Calculated properties

With harmonic transition-state theory on r2SCAN+rVV10//rev-vdW-DF2, we obtain for the reaction Ru(cymene)(chd)* → Ru(cyclo[C(C(CH3)2)CHCHC(CH3)CHCH])(chd)* + H* on Ru(0001) precovered with 5.0 O per nm² (1.59 nm² cell, chd: 1,3-cyclohexadiene, cymene: p-cymene) (remark: the same calculation in rev-vdW-DF2 missed its lab check on clean surfaces' barriers; any barrier to entering the layer is left out; may be too fast, as any rise to the separated fragments isn't counted) a log10 of the reactive sticking probability at 300 °C, assuming no blocking by the layer of 0.0. Calculations on the reaction MoOCl3* → MoOCl2* + Cl* on Mo(110) precovered with 10.7 H per nm² (1.12 nm² cell) with harmonic transition-state theory on optB88-vdW//rev-vdW-DF2 (remark: the same calculation in rev-vdW-DF2 missed its lab check on clean surfaces' barriers; the barrier may be too low, as DFT didn't follow the whole path; may be too fast, as any rise to the separated fragments isn't counted) yield a log10 of the reactive sticking probability at 300 °C, assuming no blocking by the layer of 0.0.